Simulation summary

| Crystal | Method | d(Ru–F) at the transition state for the bond being cleaved [Å] | TS imaginary mode frequency with a frozen slab (absolute value) [cm⁻¹] | net Bader charge on the adsorbate in the activated complex [e] | ΔE_ZPE‡ for the forward reaction [eV] |
|---|---|---|---|---|---|
| the reaction Ru(PF3)* → Ru* + PF3* on Ru(0001) | rev-vdW-DF2 | 3.34 | 71 | -0.26 | -0.02 |